DFT results

r2SCAN run on HfTi2AlN (space group Cmcm, #63) finished: N(E_F) = 0.45 per eV per atom
r2SCAN run on CaPt2B2C (space group I4/mmm, #139) finished: N(E_F) = 0.13 per eV per atom
r2SCAN run on ZrMoP (space group P-62m, #189) finished: N(E_F) = 0.38 per eV per atom
r2SCAN run on BaScMg2 (space group P4/mmm) finished: N(E_F) = 0.84 per eV per atom